Relaxed structures from a DFT study of B on Si's site at the threading edge (a-type) dislocation in SiC (P63mc)

They can include metastable forms and reference structures, such as a clean host or a free molecule. Learned potentials proposed many of the starting structures, and made any amorphous part.

The defect in the dipole's cell (BC240Si239, charge -1), relaxed in r2SCAN:
480
Lattice="13.9724 -16.1839 0.0157 16.7774 16.1839 -0.0009 0 0 10.0766" pbc="T T T"
Si 19.754 -5.729 0.013
Si 3.007 -3.274 0.006
Si 8.902 -3.333 0.01
Si 11.853 -3.198 0.01
Si 14.9 -3.139 0.01
Si 18.042 -3.026 0.012
Si 9.946 -0.524 0.01
Si 12.963 -0.445 0.012
Si 16.029 -0.381 0.021
Si 4.049 2.112 0.01
Si 7.649 2.099 0.024
Si 10.851 2.242 0.006
Si 13.936 2.307 0.006
Si 9.01 4.915 0.003
Si 21.181 5.181 0.01
Si 16.809 13.044 0
Si 4.805 -0.774 0.077
Si 7.111 -0.804 0.113
Si 19.158 -0.25 0.064
C 22.596 2.486 1.841
C 19.704 2.576 1.849
C 14.845 -13.964 1.898
C 10.428 -11.252 1.887
C 13.498 -11.272 1.897
C 16.63 -11.307 1.908
C 8.999 -8.596 1.883
C 12.039 -8.604 1.893
C 15.119 -8.581 1.901
C 18.236 -8.557 1.908
C 21.333 -8.536 1.91
C 7.482 -6.014 1.877
C 10.503 -5.963 1.888
C 13.531 -5.901 1.897
C 16.621 -5.832 1.903
C 22.899 -5.755 1.905
C 19.763 -5.717 1.913
C 5.956 -3.476 1.851
C 8.905 -3.367 1.886
C 3.021 -3.268 1.888
C 11.851 -3.224 1.899
C 14.886 -3.16 1.901
C 24.612 -3.078 1.903
C 18.025 -3.033 1.921
C 21.38 -2.935 1.886
C 7.294 -0.763 1.938
C 4.675 -0.684 1.927
C 1.835 -0.494 1.875
C 10.031 -0.546 1.889
C 12.969 -0.456 1.896
C 15.986 -0.388 1.909
C 26.529 -0.413 1.897
C 29.59 -0.444 1.896
C 23.429 -0.307 1.89
C 18.987 -0.141 1.884
C 4.106 2.099 1.896
C 7.505 2.059 1.906
C 10.776 2.214 1.897
C 13.881 2.298 1.89
C 25.489 2.304 1.877
C 28.514 2.252 1.89
C 16.863 2.387 1.88
C 5.82 4.819 1.894
C 8.977 4.888 1.903
C 12.103 4.973 1.894
C 15.16 5.032 1.887
C 24.195 5.027 1.873
C 18.15 5.109 1.875
C 21.176 5.125 1.881
C 22.721 7.641 1.878
C 10.47 7.672 1.893
C 13.564 7.696 1.889
C 16.61 7.717 1.884
C 19.649 7.687 1.88
C 21.199 10.211 1.875
C 18.177 10.327 1.884
C 12.056 10.386 1.888
C 15.138 10.376 1.886
C 16.817 13.03 1.887
C 13.764 13.062 1.886
Si 13.209 -14.859 2.525
Si 11.92 -12.161 2.523
Si 15.019 -12.18 2.523
Si 10.5 -9.493 2.524
Si 13.568 -9.489 2.526
Si 16.674 -9.485 2.526
Si 19.79 -9.501 2.527
Si 9.001 -6.862 2.524
Si 5.945 -6.828 2.522
Si 12.032 -6.836 2.525
Si 15.1 -6.775 2.527
Si 18.218 -6.698 2.529
Si 21.326 -6.67 2.532
Si 4.448 -4.255 2.516
Si 7.453 -4.299 2.517
Si 10.422 -4.213 2.524
Si 13.415 -4.113 2.527
Si 16.518 -4.013 2.531
Si 26.135 -4.006 2.532
Si 22.962 -3.924 2.545
Si 19.723 -3.827 2.546
Si 5.975 -1.776 2.512
Si 8.726 -1.622 2.523
Si 3.189 -1.506 2.534
Si 11.572 -1.437 2.525
Si 14.568 -1.37 2.524
Si 24.898 -1.301 2.538
Si 27.999 -1.346 2.53
Si 5.715 0.974 2.471
Si 9.288 1.177 2.508
Si 2.37 1.256 2.505
Si 12.444 1.319 2.519
Si 15.48 1.387 2.521
Si 23.923 1.447 2.524
Si 26.921 1.357 2.524
Si 18.404 1.488 2.538
Si 4.211 3.918 2.501
Si 7.421 3.897 2.502
Si 10.594 4.018 2.513
Si 13.685 4.085 2.518
Si 16.703 4.146 2.515
Si 25.647 4.07 2.519
Si 22.659 4.219 2.525
Si 19.667 4.275 2.529
Si 8.929 6.726 2.517
Si 12.036 6.775 2.519
Si 15.102 6.804 2.52
Si 18.126 6.836 2.521
Si 21.178 6.835 2.524
Si 24.233 6.758 2.521
Si 19.664 9.408 2.522
Si 10.479 9.494 2.518
Si 13.586 9.482 2.518
Si 16.638 9.468 2.52
Si 15.255 12.147 2.518
Si 18.267 12.076 2.521
Si 17.061 14.804 2.515
Si 17.705 -1.221 2.565
Si 21.113 1.804 2.636
Si 21.864 -1.228 2.65
C 5.956 -1.864 4.329
C 13.262 -14.865 4.425
C 11.945 -12.167 4.419
C 15.038 -12.184 4.423
C 10.509 -9.5 4.415
C 13.578 -9.495 4.422
C 16.679 -9.488 4.429
C 19.791 -9.516 4.436
C 9.004 -6.871 4.407
C 5.941 -6.838 4.403
C 12.031 -6.848 4.417
C 15.097 -6.779 4.428
C 18.218 -6.704 4.436
C 21.326 -6.685 4.439
C 4.442 -4.283 4.388
C 7.454 -4.33 4.393
C 10.418 -4.238 4.407
C 13.392 -4.13 4.422
C 16.501 -4.011 4.433
C 26.165 -4.018 4.433
C 19.736 -3.813 4.448
C 8.753 -1.7 4.403
C 3.234 -1.528 4.408
C 11.526 -1.465 4.419
C 14.502 -1.397 4.419
C 28.066 -1.359 4.423
C 22.014 -1.298 4.386
C 24.992 -1.305 4.422
C 5.654 1.055 4.416
C 9.258 1.176 4.425
C 2.409 1.259 4.416
C 12.383 1.308 4.424
C 26.98 1.348 4.417
C 15.406 1.376 4.422
C 23.984 1.425 4.403
C 21.154 1.71 4.361
C 4.214 3.926 4.411
C 7.411 3.87 4.416
C 10.578 4.006 4.418
C 13.661 4.071 4.418
C 16.682 4.136 4.412
C 25.668 4.061 4.413
C 19.645 4.236 4.405
C 22.684 4.225 4.4
C 8.923 6.71 4.42
C 12.033 6.761 4.419
C 15.098 6.793 4.414
C 18.12 6.828 4.405
C 21.172 6.822 4.401
C 24.241 6.763 4.406
C 19.662 9.397 4.4
C 10.491 9.471 4.422
C 13.597 9.472 4.415
C 16.646 9.461 4.408
C 15.284 12.135 4.41
C 18.286 12.065 4.401
C 17.118 14.788 4.411
C 22.987 -3.977 4.452
C 17.645 -1.199 4.475
C 18.312 1.418 4.47
Si 14.876 -13.97 5.046
Si 10.442 -11.262 5.043
Si 13.512 -11.279 5.043
Si 16.636 -11.31 5.04
Si 9.001 -8.602 5.043
Si 12.042 -8.613 5.044
Si 15.122 -8.585 5.044
Si 18.237 -8.562 5.046
Si 21.332 -8.545 5.048
Si 7.478 -6.035 5.043
Si 10.499 -5.979 5.045
Si 13.522 -5.91 5.045
Si 16.618 -5.827 5.047
Si 19.764 -5.714 5.045
Si 5.952 -3.523 5.047
Si 8.896 -3.423 5.05
Si 3.046 -3.284 5.035
Si 11.824 -3.24 5.045
Si 14.855 -3.167 5.046
Si 24.643 -3.08 5.044
Si 4.79 -0.701 5.002
Si 26.601 -0.424 5.042
Si 23.497 -0.341 5.016
Si 7.498 2.017 5.04
Si 4.106 2.113 5.022
Si 10.752 2.207 5.042
Si 28.55 2.24 5.045
Si 13.844 2.282 5.048
Si 25.52 2.286 5.042
Si 19.712 2.467 5.043
Si 22.606 2.469 5.022
Si 5.819 4.809 5.031
Si 8.969 4.866 5.029
Si 12.095 4.959 5.037
Si 15.151 5.015 5.041
Si 24.205 5.026 5.041
Si 18.149 5.086 5.042
Si 21.167 5.086 5.029
Si 22.715 7.625 5.04
Si 10.474 7.656 5.035
Si 13.567 7.685 5.038
Si 16.613 7.705 5.039
Si 19.648 7.672 5.038
Si 21.196 10.195 5.04
Si 18.187 10.317 5.037
Si 12.07 10.377 5.036
Si 15.152 10.367 5.037
Si 16.85 13.02 5.036
Si 13.799 13.055 5.033
Si 22.915 -5.777 5.053
Si 18.007 -3 5.058
Si 21.445 -2.922 5.058
Si 7.268 -1.023 5.099
Si 9.961 -0.563 5.066
Si 1.913 -0.504 5.056
Si 12.902 -0.47 5.051
Si 29.656 -0.454 5.052
Si 15.893 -0.385 5.052
Si 16.824 2.372 5.056
B 18.431 -0.04 5.192
C 18.869 -0.268 6.753
C 14.865 -13.965 6.941
C 13.505 -11.268 6.933
C 16.628 -11.303 6.936
C 10.44 -11.247 6.929
C 9.006 -8.579 6.923
C 12.041 -8.595 6.931
C 15.118 -8.581 6.938
C 18.235 -8.569 6.945
C 21.333 -8.545 6.948
C 7.484 -6.001 6.917
C 10.495 -5.946 6.926
C 13.522 -5.894 6.936
C 16.616 -5.838 6.945
C 19.752 -5.732 6.947
C 5.952 -3.5 6.908
C 8.869 -3.351 6.916
C 3.039 -3.281 6.905
C 11.814 -3.218 6.929
C 14.857 -3.16 6.938
C 17.993 -3.062 6.948
C 24.6 -3.064 6.944
C 5.13 -0.784 6.876
C 6.77 -0.809 6.89
C 2.035 -0.508 6.938
C 9.801 -0.549 6.943
C 12.861 -0.463 6.938
C 15.884 -0.403 6.939
C 26.601 -0.418 6.934
C 29.679 -0.45 6.94
C 23.554 -0.334 6.904
C 4.106 2.116 6.926
C 7.583 2.091 6.938
C 10.792 2.229 6.938
C 28.542 2.249 6.934
C 13.87 2.294 6.939
C 25.519 2.301 6.927
C 16.854 2.369 6.937
C 22.627 2.543 6.888
C 19.739 2.582 6.898
C 5.829 4.801 6.933
C 8.993 4.902 6.925
C 12.108 4.983 6.93
C 15.162 5.031 6.929
C 18.155 5.116 6.919
C 24.208 5.054 6.919
C 21.18 5.167 6.9
C 10.47 7.681 6.931
C 13.567 7.703 6.928
C 16.613 7.724 6.922
C 19.646 7.706 6.914
C 22.723 7.666 6.915
C 21.196 10.22 6.914
C 18.182 10.335 6.917
C 12.055 10.396 6.93
C 15.146 10.384 6.924
C 16.847 13.032 6.919
C 13.78 13.066 6.923
C 22.882 -5.74 6.954
C 21.316 -2.87 6.955
Si 4.578 -2.494 7.546
Si 19.484 -2.021 7.512
Si 22.306 0.837 7.514
Si 20.079 0.875 7.479
Si 21.189 3.468 7.546
Si 16.521 -13.107 7.569
Si 13.354 -13.047 7.566
Si 11.989 -10.368 7.564
Si 15.082 -10.384 7.564
Si 18.229 -10.423 7.567
Si 8.962 -10.316 7.564
Si 7.487 -7.717 7.562
Si 10.521 -7.703 7.564
Si 13.567 -7.685 7.565
Si 16.663 -7.659 7.566
Si 19.778 -7.599 7.567
Si 22.878 -7.585 7.572
Si 5.955 -5.185 7.564
Si 8.962 -5.098 7.568
Si 11.968 -5.002 7.565
Si 15.025 -4.957 7.566
Si 18.136 -4.869 7.568
Si 24.487 -4.862 7.566
Si 21.312 -4.761 7.567
Si 7.341 -2.547 7.57
Si 10.245 -2.33 7.566
Si 13.256 -2.252 7.565
Si 16.325 -2.186 7.567
Si 26.252 -2.19 7.563
Si 23.07 -2.075 7.559
Si 3.755 0.342 7.566
Si 8.087 0.337 7.587
Si 0.558 0.447 7.559
Si 11.231 0.452 7.572
Si 14.289 0.513 7.576
Si 25.149 0.535 7.559
Si 28.205 0.479 7.567
Si 17.289 0.602 7.561
Si 5.838 2.93 7.569
Si 9.125 3.093 7.56
Si 12.279 3.191 7.564
Si 27.069 3.171 7.563
Si 15.319 3.255 7.571
Si 24.123 3.319 7.554
Si 18.25 3.381 7.56
Si 7.388 5.779 7.554
Si 10.522 5.862 7.556
Si 13.615 5.916 7.559
Si 22.711 5.949 7.559
Si 16.642 5.971 7.561
Si 19.658 5.986 7.559
Si 21.187 8.506 7.559
Si 12.021 8.597 7.556
Si 15.098 8.612 7.558
Si 18.142 8.59 7.558
Si 19.727 11.157 7.557
Si 13.633 11.287 7.554
Si 16.703 11.262 7.555
Si 18.422 13.902 7.555
Si 15.378 13.96 7.552
C 8.951 -10.309 9.445
C 7.49 -7.7 9.443
C 5.96 -5.153 9.436
C 4.521 -2.479 9.429
C 7.398 -2.505 9.436
C 3.566 0.37 9.435
C 8.283 0.376 9.444
C 17.441 0.609 9.441
C 22.021 0.849 9.406
C 20.389 0.883 9.391
C 27.033 3.185 9.449
C 24.092 3.323 9.426
C 18.288 3.391 9.426
C 21.191 3.521 9.416
C 16.653 5.979 9.446
C 19.661 6.009 9.438
C 22.715 5.97 9.437
C 21.193 8.521 9.441
C 18.138 8.6 9.445
C 19.713 11.165 9.446
C 16.687 11.273 9.449
C 18.372 13.914 9.446
C 15.332 13.969 9.448
C 14.434 -15.724 9.459
C 16.492 -13.097 9.472
C 13.319 -13.036 9.461
C 11.976 -10.358 9.456
C 15.072 -10.377 9.466
C 18.228 -10.426 9.474
C 10.522 -7.694 9.452
C 13.569 -7.675 9.462
C 16.667 -7.655 9.469
C 19.776 -7.594 9.475
C 22.878 -7.582 9.475
C 8.978 -5.079 9.451
C 11.983 -4.986 9.46
C 15.041 -4.945 9.465
C 18.149 -4.861 9.475
C 24.476 -4.857 9.468
C 21.313 -4.771 9.473
C 10.295 -2.306 9.455
C 13.306 -2.237 9.462
C 16.381 -2.177 9.47
C 26.206 -2.185 9.465
C 23.023 -2.084 9.467
C 19.567 -2.04 9.457
C 11.34 0.475 9.453
C 14.386 0.533 9.465
C 25.026 0.55 9.457
C 28.124 0.49 9.46
C 5.842 2.889 9.467
C 9.156 3.11 9.467
C 12.318 3.209 9.461
C 15.362 3.273 9.454
C 7.389 5.779 9.462
C 10.531 5.873 9.46
C 13.628 5.928 9.454
C 12.019 8.605 9.455
C 15.095 8.621 9.45
C 13.616 11.295 9.451
Si 14.814 -13.959 10.085
Si 13.483 -11.261 10.083
Si 16.612 -11.298 10.087
Si 10.417 -11.239 10.08
Si 8.996 -8.575 10.081
Si 12.035 -8.588 10.082
Si 15.114 -8.572 10.084
Si 18.235 -8.562 10.085
Si 21.333 -8.535 10.088
Si 7.483 -5.98 10.082
Si 10.504 -5.939 10.083
Si 13.534 -5.881 10.084
Si 16.627 -5.824 10.085
Si 22.881 -5.732 10.083
Si 5.952 -3.437 10.065
Si 24.568 -3.049 10.083
Si 21.31 -2.898 10.062
Si 1.903 -0.497 10.068
Si 26.492 -0.405 10.085
Si 29.592 -0.44 10.087
Si 23.326 -0.291 10.086
Si 25.457 2.312 10.074
Si 28.487 2.256 10.081
Si 16.936 2.371 10.078
Si 22.557 2.522 10.052
Si 19.803 2.552 10.056
Si 5.83 4.801 10.071
Si 12.131 4.995 10.078
Si 15.186 5.041 10.079
Si 24.184 5.047 10.074
Si 18.182 5.114 10.077
Si 10.476 7.69 10.074
Si 13.571 7.712 10.076
Si 16.617 7.726 10.078
Si 19.65 7.717 10.08
Si 22.725 7.674 10.079
Si 21.2 10.24 10.079
Si 18.171 10.339 10.078
Si 12.044 10.407 10.072
Si 15.133 10.392 10.075
Si 13.742 13.079 10.072

The defect in the dipole's cell (BC240Si239, charge -1), relaxed in r2SCAN:
480
Lattice="13.9724 -16.1839 0.0157 16.7774 16.1839 -0.0009 0 0 10.0766" pbc="T T T"
Si 3.008 -3.271 0.007
Si 8.908 -3.334 0.01
Si 11.86 -3.2 0.009
Si 9.955 -0.527 0.009
Si 12.974 -0.446 0.007
Si 16.039 -0.38 0.011
Si 19.178 -0.223 0.025
Si 4.044 2.11 0.009
Si 7.651 2.096 0.024
Si 10.856 2.239 0.004
Si 9.011 4.911 0.001
Si 21.18 5.185 0.006
Si 16.806 13.046 0.001
Si 4.808 -0.772 0.077
Si 7.117 -0.805 0.113
C 22.584 2.484 1.845
C 19.714 2.601 1.82
C 14.836 -13.965 1.899
C 10.421 -11.254 1.888
C 13.492 -11.274 1.897
C 16.626 -11.31 1.907
C 8.997 -8.597 1.882
C 12.037 -8.606 1.892
C 15.119 -8.585 1.901
C 18.235 -8.563 1.907
C 21.334 -8.543 1.909
C 7.485 -6.012 1.877
C 10.507 -5.965 1.888
C 13.535 -5.903 1.897
C 16.626 -5.836 1.901
C 22.9 -5.762 1.906
C 19.765 -5.727 1.912
C 5.96 -3.473 1.851
C 8.913 -3.37 1.886
C 3.023 -3.263 1.889
C 11.859 -3.226 1.898
C 14.897 -3.163 1.9
C 24.607 -3.08 1.906
C 18.038 -3.043 1.908
C 21.383 -2.952 1.891
C 7.305 -0.767 1.937
C 4.68 -0.681 1.927
C 1.833 -0.493 1.876
C 10.041 -0.549 1.888
C 12.982 -0.458 1.894
C 16.001 -0.39 1.902
C 26.513 -0.415 1.9
C 29.581 -0.445 1.898
C 23.405 -0.313 1.893
C 18.998 -0.115 1.866
C 4.099 2.1 1.896
C 7.504 2.056 1.905
C 10.78 2.211 1.895
C 28.503 2.249 1.891
C 13.886 2.298 1.884
C 25.475 2.3 1.878
C 16.856 2.404 1.863
C 5.818 4.815 1.894
C 8.978 4.883 1.902
C 12.105 4.972 1.892
C 15.158 5.039 1.882
C 24.19 5.025 1.873
C 18.15 5.119 1.874
C 21.177 5.135 1.88
C 22.723 7.647 1.878
C 10.471 7.668 1.893
C 13.563 7.699 1.888
C 16.609 7.723 1.882
C 19.65 7.694 1.879
C 21.201 10.216 1.876
C 18.177 10.332 1.884
C 12.054 10.386 1.889
C 15.136 10.38 1.886
C 16.815 13.032 1.887
C 13.759 13.063 1.888
Si 13.198 -14.86 2.527
Si 11.912 -12.163 2.524
Si 15.013 -12.183 2.523
Si 10.497 -9.496 2.524
Si 13.565 -9.493 2.526
Si 16.672 -9.49 2.526
Si 19.79 -9.508 2.526
Si 9.002 -6.863 2.523
Si 5.947 -6.824 2.523
Si 12.034 -6.838 2.525
Si 15.102 -6.779 2.526
Si 18.22 -6.707 2.528
Si 21.329 -6.679 2.532
Si 4.45 -4.251 2.516
Si 7.457 -4.297 2.517
Si 10.429 -4.215 2.523
Si 13.423 -4.115 2.526
Si 16.527 -4.02 2.528
Si 26.131 -4.005 2.534
Si 22.964 -3.935 2.548
Si 19.731 -3.844 2.542
Si 5.981 -1.772 2.512
Si 8.736 -1.626 2.522
Si 3.19 -1.502 2.534
Si 11.583 -1.44 2.522
Si 14.582 -1.371 2.519
Si 24.881 -1.301 2.543
Si 27.986 -1.345 2.532
Si 17.721 -1.234 2.513
Si 5.701 0.98 2.473
Si 9.29 1.172 2.506
Si 2.362 1.257 2.506
Si 12.45 1.318 2.515
Si 15.487 1.39 2.511
Si 23.908 1.442 2.53
Si 26.906 1.354 2.526
Si 18.408 1.537 2.483
Si 4.206 3.916 2.501
Si 7.421 3.894 2.501
Si 10.597 4.016 2.511
Si 13.687 4.087 2.514
Si 25.639 4.066 2.52
Si 16.701 4.161 2.509
Si 22.653 4.22 2.525
Si 19.67 4.29 2.526
Si 8.931 6.721 2.516
Si 12.038 6.775 2.517
Si 15.102 6.811 2.517
Si 18.126 6.845 2.52
Si 21.18 6.843 2.524
Si 24.23 6.757 2.521
Si 19.665 9.414 2.522
Si 10.481 9.49 2.518
Si 13.585 9.485 2.518
Si 16.638 9.474 2.52
Si 18.266 12.081 2.522
Si 15.252 12.15 2.519
Si 17.055 14.807 2.517
Si 21.857 -1.248 2.648
Si 21.096 1.817 2.634
C 5.962 -1.86 4.329
C 13.25 -14.865 4.426
C 11.938 -12.17 4.42
C 15.032 -12.186 4.424
C 10.507 -9.503 4.415
C 13.575 -9.498 4.422
C 16.677 -9.493 4.429
C 19.792 -9.523 4.435
C 9.005 -6.873 4.407
C 5.945 -6.832 4.403
C 12.034 -6.849 4.417
C 15.099 -6.786 4.427
C 18.221 -6.714 4.435
C 21.33 -6.695 4.439
C 4.445 -4.278 4.389
C 7.458 -4.327 4.393
C 10.425 -4.24 4.407
C 13.402 -4.13 4.421
C 16.508 -4.028 4.434
C 26.159 -4.016 4.435
C 19.74 -3.836 4.445
C 8.763 -1.703 4.403
C 3.235 -1.523 4.409
C 11.541 -1.467 4.418
C 14.526 -1.397 4.417
C 28.049 -1.356 4.427
C 17.648 -1.275 4.422
C 21.956 -1.291 4.394
C 24.961 -1.305 4.429
C 5.646 1.059 4.416
C 9.264 1.173 4.424
C 2.401 1.261 4.417
C 12.392 1.306 4.42
C 26.964 1.345 4.419
C 15.42 1.379 4.414
C 23.966 1.418 4.407
C 18.319 1.573 4.393
C 21.124 1.668 4.37
C 4.21 3.925 4.412
C 7.411 3.866 4.416
C 10.581 4.004 4.416
C 13.665 4.073 4.414
C 25.659 4.057 4.413
C 16.677 4.16 4.406
C 22.671 4.213 4.4
C 19.657 4.267 4.409
C 8.924 6.705 4.42
C 12.035 6.761 4.417
C 15.096 6.803 4.411
C 18.121 6.839 4.404
C 21.176 6.835 4.401
C 24.237 6.757 4.406
C 19.663 9.404 4.4
C 10.491 9.469 4.422
C 13.595 9.476 4.415
C 16.646 9.467 4.408
C 15.28 12.14 4.411
C 18.286 12.071 4.402
C 17.11 14.792 4.413
C 22.984 -3.981 4.456
Si 14.866 -13.971 5.047
Si 10.433 -11.266 5.043
Si 13.505 -11.282 5.043
Si 16.631 -11.313 5.04
Si 8.998 -8.606 5.043
Si 12.04 -8.616 5.044
Si 15.12 -8.59 5.044
Si 18.237 -8.57 5.046
Si 21.333 -8.552 5.048
Si 7.481 -6.033 5.043
Si 10.501 -5.982 5.044
Si 13.526 -5.912 5.045
Si 16.62 -5.84 5.047
Si 19.768 -5.731 5.046
Si 5.956 -3.52 5.047
Si 8.903 -3.425 5.05
Si 3.047 -3.28 5.036
Si 11.832 -3.242 5.044
Si 14.868 -3.172 5.046
Si 4.794 -0.698 5.003
Si 12.917 -0.47 5.049
Si 15.911 -0.378 5.049
Si 26.577 -0.425 5.047
Si 23.459 -0.342 5.032
Si 7.498 2.014 5.04
Si 4.099 2.113 5.023
Si 10.757 2.205 5.04
Si 28.537 2.238 5.046
Si 13.849 2.284 5.044
Si 25.503 2.282 5.046
Si 22.585 2.452 5.034
Si 5.818 4.804 5.031
Si 8.971 4.862 5.028
Si 12.097 4.959 5.035
Si 15.148 5.029 5.038
Si 24.194 5.017 5.042
Si 18.152 5.1 5.043
Si 21.174 5.104 5.034
Si 22.717 7.631 5.041
Si 10.475 7.654 5.035
Si 13.566 7.69 5.037
Si 16.614 7.712 5.038
Si 19.65 7.68 5.039
Si 21.198 10.199 5.041
Si 18.187 10.323 5.037
Si 12.068 10.38 5.037
Si 15.151 10.372 5.037
Si 16.847 13.023 5.037
Si 13.793 13.058 5.035
Si 22.915 -5.782 5.055
Si 24.637 -3.08 5.051
Si 18.024 -3.047 5.056
Si 21.441 -2.935 5.065
Si 7.278 -1.029 5.101
Si 9.972 -0.565 5.064
Si 1.909 -0.502 5.057
Si 29.643 -0.454 5.053
Si 16.811 2.408 5.051
Si 19.741 2.524 5.077
Si 18.75 -0.031 5.159
C 14.856 -13.967 6.941
C 10.431 -11.251 6.929
C 13.499 -11.27 6.934
C 16.624 -11.306 6.936
C 9.003 -8.583 6.923
C 12.039 -8.597 6.931
C 15.118 -8.581 6.938
C 18.236 -8.574 6.944
C 21.334 -8.55 6.947
C 7.486 -6.001 6.917
C 10.498 -5.948 6.926
C 13.528 -5.894 6.935
C 16.626 -5.833 6.944
C 19.757 -5.738 6.947
C 5.955 -3.499 6.908
C 8.875 -3.352 6.916
C 3.04 -3.277 6.906
C 11.825 -3.218 6.929
C 14.876 -3.156 6.937
C 24.594 -3.061 6.949
C 18.032 -3.032 6.948
C 5.133 -0.783 6.876
C 6.776 -0.809 6.89
C 9.816 -0.55 6.942
C 2.028 -0.507 6.939
C 12.889 -0.464 6.934
C 15.948 -0.398 6.93
C 26.562 -0.415 6.938
C 29.662 -0.449 6.941
C 23.467 -0.319 6.914
C 19.095 -0.186 6.95
C 4.101 2.115 6.926
C 7.586 2.088 6.937
C 10.8 2.227 6.935
C 28.527 2.246 6.935
C 13.883 2.294 6.933
C 25.499 2.297 6.929
C 16.868 2.374 6.927
C 19.754 2.479 6.942
C 22.603 2.524 6.891
C 5.829 4.796 6.932
C 8.996 4.898 6.924
C 12.112 4.982 6.927
C 15.166 5.035 6.924
C 24.197 5.046 6.92
C 18.165 5.109 6.917
C 21.173 5.161 6.9
C 10.472 7.678 6.931
C 13.567 7.705 6.927
C 16.615 7.725 6.921
C 19.646 7.71 6.914
C 22.721 7.664 6.916
C 21.197 10.223 6.914
C 18.182 10.34 6.917
C 12.053 10.397 6.931
C 15.145 10.387 6.925
C 16.844 13.036 6.921
C 13.773 13.069 6.925
C 22.884 -5.746 6.955
C 21.325 -2.882 6.964
Si 4.58 -2.492 7.547
Si 22.12 0.831 7.508
Si 21.17 3.448 7.541
Si 13.342 -13.05 7.567
Si 16.513 -13.11 7.569
Si 11.981 -10.371 7.564
Si 15.078 -10.387 7.565
Si 18.226 -10.429 7.567
Si 8.952 -10.323 7.563
Si 7.485 -7.719 7.563
Si 10.519 -7.706 7.564
Si 13.567 -7.687 7.564
Si 16.666 -7.66 7.566
Si 19.779 -7.605 7.567
Si 5.957 -5.184 7.564
Si 8.964 -5.099 7.568
Si 11.972 -5.004 7.564
Si 15.033 -4.956 7.565
Si 18.151 -4.859 7.566
Si 24.486 -4.861 7.568
Si 21.318 -4.768 7.57
Si 7.346 -2.548 7.571
Si 10.254 -2.332 7.565
Si 13.27 -2.254 7.563
Si 16.354 -2.183 7.563
Si 26.24 -2.189 7.566
Si 23.059 -2.071 7.562
Si 19.556 -2.001 7.556
Si 3.752 0.341 7.567
Si 8.095 0.335 7.587
Si 0.547 0.446 7.56
Si 11.247 0.451 7.57
Si 14.32 0.517 7.569
Si 25.087 0.534 7.56
Si 28.179 0.477 7.568
Si 17.358 0.621 7.57
B 20.089 0.954 7.569
Si 5.836 2.927 7.569
Si 9.129 3.09 7.559
Si 12.286 3.191 7.561
Si 27.05 3.166 7.564
Si 15.33 3.26 7.564
Si 24.095 3.303 7.553
Si 18.282 3.363 7.554
Si 7.389 5.774 7.554
Si 10.524 5.859 7.555
Si 13.618 5.918 7.557
Si 22.703 5.944 7.559
Si 16.65 5.968 7.558
Si 19.66 5.988 7.557
Si 21.188 8.508 7.559
Si 8.907 8.594 7.557
Si 12.021 8.598 7.556
Si 15.099 8.613 7.557
Si 18.143 8.593 7.557
Si 19.728 11.16 7.557
Si 13.631 11.289 7.555
Si 16.702 11.265 7.556
Si 18.42 13.903 7.556
Si 15.372 13.961 7.553
C 20.365 0.912 9.299
C 8.945 -10.311 9.445
C 7.49 -7.697 9.442
C 5.962 -5.151 9.436
C 4.524 -2.477 9.43
C 7.403 -2.506 9.436
C 3.564 0.368 9.436
C 8.29 0.374 9.443
C 17.445 0.616 9.444
C 21.995 0.85 9.409
C 15.362 3.278 9.445
C 24.08 3.321 9.427
C 18.285 3.402 9.419
C 21.193 3.533 9.409
C 16.653 5.985 9.443
C 19.661 6.016 9.437
C 22.713 5.975 9.437
C 21.193 8.526 9.441
C 15.094 8.624 9.449
C 18.138 8.605 9.445
C 19.714 11.168 9.446
C 16.685 11.276 9.45
C 18.371 13.915 9.447
C 15.327 13.968 9.449
C 14.426 -15.726 9.46
C 16.485 -13.101 9.472
C 13.309 -13.039 9.462
C 11.97 -10.361 9.456
C 15.068 -10.38 9.466
C 18.226 -10.431 9.474
C 10.521 -7.696 9.452
C 13.568 -7.678 9.462
C 16.668 -7.658 9.468
C 19.777 -7.601 9.474
C 22.878 -7.588 9.476
C 8.982 -5.08 9.45
C 11.987 -4.988 9.459
C 15.047 -4.947 9.464
C 18.156 -4.864 9.47
C 24.473 -4.859 9.47
C 21.315 -4.779 9.476
C 10.303 -2.308 9.455
C 13.316 -2.239 9.46
C 16.395 -2.178 9.466
C 26.199 -2.187 9.467
C 23.016 -2.089 9.471
C 19.59 -2.049 9.481
C 11.35 0.472 9.452
C 14.398 0.531 9.458
C 25.002 0.545 9.461
C 28.11 0.487 9.462
C 5.84 2.885 9.467
C 9.159 3.106 9.466
C 12.322 3.208 9.457
C 27.02 3.181 9.451
C 7.389 5.774 9.461
C 10.533 5.87 9.459
C 13.627 5.931 9.451
C 12.018 8.605 9.454
C 13.613 11.296 9.452
Si 22.543 2.516 10.046
Si 19.806 2.557 10.021
Si 14.804 -13.962 10.086
Si 13.476 -11.264 10.083
Si 16.608 -11.301 10.086
Si 10.408 -11.243 10.08
Si 8.994 -8.577 10.08
Si 12.033 -8.591 10.082
Si 15.113 -8.575 10.083
Si 18.235 -8.568 10.085
Si 21.334 -8.541 10.087
Si 7.485 -5.979 10.082
Si 10.506 -5.941 10.082
Si 13.538 -5.883 10.082
Si 16.633 -5.827 10.082
Si 19.758 -5.737 10.087
Si 22.882 -5.737 10.084
Si 5.955 -3.435 10.066
Si 14.912 -3.141 10.083
Si 18.06 -3.031 10.082
Si 24.562 -3.048 10.085
Si 21.316 -2.906 10.07
Si 1.898 -0.496 10.069
Si 26.473 -0.405 10.086
Si 29.58 -0.441 10.087
Si 23.295 -0.286 10.08
Si 13.941 2.308 10.076
Si 25.44 2.308 10.074
Si 28.474 2.253 10.082
Si 16.936 2.382 10.063
Si 5.829 4.796 10.071
Si 12.133 4.995 10.076
Si 15.187 5.046 10.073
Si 24.176 5.044 10.072
Si 18.183 5.12 10.072
Si 10.477 7.687 10.073
Si 13.571 7.714 10.074
Si 16.618 7.731 10.076
Si 19.651 7.722 10.079
Si 22.725 7.677 10.079
Si 21.201 10.243 10.079
Si 18.171 10.344 10.078
Si 12.042 10.407 10.072
Si 15.132 10.395 10.075
Si 13.737 13.08 10.073
